DFT results

Calculations on Zn2AlNO2(100) [Cmc2_1] (film thickness 4.7 Å) with DFT-HSE06 yield a nearest-neighbor distance averaged over all atoms of 1.852 Å, a film thickness (nucleus to nucleus) of 2.892 Å and a min. internuclear distance of 1.810 Å.

With DFT-r2SCAN, we obtain for LaRhPdP2(100) [P4/nmm] (film thickness 4.2 Å) a nearest-neighbor distance averaged over all atoms of 2.486 Å, a film thickness (nucleus to nucleus) of 2.477 Å and a min. internuclear distance of 2.335 Å.

With DFT-r2SCAN, we obtain for Ba3SnN(11-20) [P6_3/mmc] (film thickness 7.6 Å) a nearest-neighbor distance averaged over all atoms of 2.832 Å, a film thickness (nucleus to nucleus) of 7.059 Å and a min. internuclear distance of 2.529 Å.

With DFT-r2SCAN, we obtain for Ca3Ag2Zn(101) [P4/mmm] (film thickness 3.4 Å) a nearest-neighbor distance averaged over all atoms of 3.049 Å, a film thickness (nucleus to nucleus) of 3.285 Å and a min. internuclear distance of 2.995 Å.